Computed values

We ran PBE on orthorhombic PtRu5NbTa (Pmm2) ((001) biaxial strain, ε = -1%) and found that its first-shell Ru bond distance (max.) is 2.791 Å and its out-of-plane strain ε⊥ for the (001) orientation is 1.000 %.
When orthorhombic Co2RuV3Si3 (Imm2) ((001) biaxial strain, ε = +1.2%) is calculated with PBEsol, the first-shell Ru bond distance (max.) is 2.511 Å and the out-of-plane strain ε⊥ for the (001) orientation is -1.153 %.
We ran PBE on orthorhombic PtCoRuSi6 (Imm2) and found that its first-shell Ru bond distance (max.) is 2.457 Å.
We ran LDA on orthorhombic Ru2SrBaO6 (Imm2) and found that its first-shell Ru bond distance (max.) is 1.970 Å.
When Ba2Ru2N3F3 (Fmm2) (-1.6% uniaxial strain along [100]) is calculated with PBE, the first-shell Ru bond distance (max.) is 1.865 Å and the mean strain normal to the load axis is 0.701 %.
When orthorhombic Al4PtCo2Ru (Cmmm) ((001) biaxial strain, ε = -0.5%) is calculated with PBEsol, the first-shell Ru bond distance (max.) is 2.544 Å and the out-of-plane strain ε⊥ for the (001) orientation is 0.533 %.
We ran PBEsol on marcasite-type RuAs2 (Pnnm) and found that its first-shell Ru bond distance (max.) is 2.469 Å.
We ran PBEsol on monoclinic Ni2Co4Ru (Cm) ((010) biaxial strain, ε = +1.6%) and found that its first-shell Ru bond distance (max.) is 2.586 Å and its out-of-plane strain ε⊥ for the (010) orientation is -0.998 %.
We ran r²SCAN on orthorhombic WV2RuO10 (Pmn21) ((001) biaxial strain, ε = +1%) and found that its first-shell Ru bond distance (max.) is 1.836 Å and its out-of-plane strain ε⊥ for the (001) orientation is -1.233 %.
When orthorhombic NiCo2RuSi8 (Pmmm) ((001) biaxial strain, ε = +0.75%) is calculated with r²SCAN, the first-shell Ru bond distance (max.) is 2.439 Å and the out-of-plane strain ε⊥ for the (001) orientation is -0.844 %.
We ran PBE on orthorhombic Ru7Nb5TaTi (Amm2) (uniaxial strain ε = +2% along [100]) and found that its first-shell Ru bond distance (max.) is 3.141 Å and its mean strain normal to the load axis is -0.668 %.
When orthorhombic Ru2CaSrO6 (Imm2) is calculated with r²SCAN, the first-shell Ru bond distance (max.) is 2.002 Å.
We ran PBE on monoclinic SRO (SrRuO3) (C2/m) ((100) biaxial strain, ε = -2%) and found that its first-shell Ru bond distance (max.) is 2.034 Å and its out-of-plane strain ε⊥ for the (100) orientation is 3.340 %.
When RuB4 (Pnnm) is calculated with PBE, the first-shell Ru bond distance (max.) is 2.356 Å.
When NbRu3O8 (Cmmm) (-3% uniaxial strain along [100]) is calculated with PBE, the first-shell Ru bond distance (max.) is 2.053 Å and the mean strain normal to the load axis is 1.289 %.
When monoclinic VNbRu2N4 (Cm) ((001) biaxial strain, ε = +2.4%) is calculated with PBE, the first-shell Ru bond distance (max.) is 2.417 Å and the out-of-plane strain ε⊥ for the (001) orientation is -2.102 %.